First-principles data

CoAu2Ga2 [P3m1] / PBEsol / magnetic moment 0.15 μB per atom
RuCo2Ni3Al6 [I4mm], neutral Al vacancy (V_Al) (site 3 of 3), 24 atoms per supercell / PBEsol+DMFT / largest lasting moment of a d shell in the paramagnet 0.273 μB / largest instantaneous moment of a d shell 1.372 μB
WMnFeAl [F-43m], neutral Al vacancy (V_Al), 32 atoms per supercell / PBEsol+DMFT / largest lasting moment of a d shell in the paramagnet 0.435 μB / largest instantaneous moment of a d shell 1.901 μB
CaScSe2(11-20) [R-3m], slab thickness = 7.9 Å / mBEEF / density of states within about 0.2 eV of the Fermi level 0.631 states/eV per atom
HfTiInAl [I4/mmm] / PET-OMAD-S (machine-learned potential) / shear modulus (Hill average) 53.15 GPa / Young's modulus (Hill average) 136.3 GPa / highest zone-centre vibration of the computed cell 325.0 cm⁻¹ / energy of mixing from Ti2InAl and Hf2InAl in the P4/mmm structure 7.656 meV/atom / Poisson's ratio (Hill average) 0.282 / longitudinal speed of sound in a polycrystal 4.591 km/s
ordered InP0.5As0.5 [Cc], neutral As antisite on the P site (As_P) (site 2 of 2), relative to the pure elements, supercell of 32 atoms / PBEsol / formation energy 0.04 eV
Sc6As2S(110) [C2/m], slab thickness = 3.5 Å / HSE06 / theoretical band gap 0.00 eV
Pt2NiCuAl6 [P3m1], (11-20) surface, 8.3 Å film / HSE06 (remark: doubtful: it includes the strain energy of another functional's geometry) / surface energy 1.54 J/m²
orthorhombic magnesium silicon nitride [Pna2_1], Ir incorporated on the Mg sublattice (Ir_Mg), substituted fraction x = 1/8 / PBEsol / net spin moment of the cell 1 μB / largest spin moment on one atom 0.439 μB
FeCo3 [Pm-3m] / HISS / theoretical band gap 0.00 eV
ScPd6Sn2(10-10) [P-62m], slab thickness = 12.9 Å / r2SCAN / mean distance to the nearest neighbour 2.659 Å / distance between the film's outermost nuclei 10.88 Å / shortest distance between two atoms 2.604 Å
Mg3S2Se(010) [Immm], slab thickness = 13.2 Å / HISS / electron affinity 2.40 eV
Sc5SbTe4(001) [I4/m], slab thickness = 8.7 Å / PET-OMat-S (machine-learned potential) / surface energy 0.28 J/m²
CoTeO3 (cobalt tellurite) [Pnma] / PET-OMat-S (machine-learned potential) (remark: not the ground state) / volume 12.4 Å³ per atom
Ga3PSb2 [Pmm2], Zn incorporated on the Ga sublattice (Zn_Ga) (site 2 of 4), substituted fraction x = 1/12 / r2SCAN / lattice constant a 4.162 Å / lattice constant b 12.41 Å / lattice constant c 5.940 Å / mean distance from the doped site to its 4 nearest neighbours 2.518 Å / change in volume per atom -0.518 %
CuHfNS(11-20) [R-3m], slab thickness = 5.4 Å / HSE12 / electron affinity 3.98 eV